First-principles data

## Al₃Ag [Cmmm, #65], point defect In_Al (next to 4 Ag and 8 Al), 1 in 24
DFT-PBEsol results
substitution energy: 0.44 eV

## Al2InGaP3As [Cm], Cd substituting for Al (next to 2 As and 2 P), 1 in 12
DFT-PBE results
substitution energy: 1.83 eV

## indium(III) arsenide, point defect Al_In, 1 in 16
DFT-PBE results
substitution energy: -0.39 eV

## Al₃Ga₄Sb₇ [Cm, #8], point defect As_Sb (site 1 of 7), 1 in 21
r2SCAN+D3(BJ)-ATM results
remark: doubtful: it includes the strain energy of another functional's geometry
substitution energy: -0.59 eV

## Sn₂CGe [Cm, #8], point defect Ga_Sn (next to 1 C), 1 in 18
RPBE results
remark: doubtful: it includes the strain energy of another functional's geometry
substitution energy: -0.61 eV

## GeSi₃ [P6̄m2, #187], point defect As_Si (next to 1 Ge and 3 Si), 1 in 24
DFT-PBEsol results
substitution energy: 0.35 eV

## ZrTiO4 [I-4m2], Ta substituting for Ti, under -1% of biaxial strain in the (001) plane, 1 in 5
DFT (LDA) results
substitution energy: 0.77 eV

## Mo₂Se₃Te [P3m1, #156], point defect Br_Se (site 1 of 3), under -3% of biaxial strain in the (0001) plane, 1 in 12
vdW-DF-C09 results
remark: doubtful: it includes the strain energy of another functional's geometry
substitution energy: 0.71 eV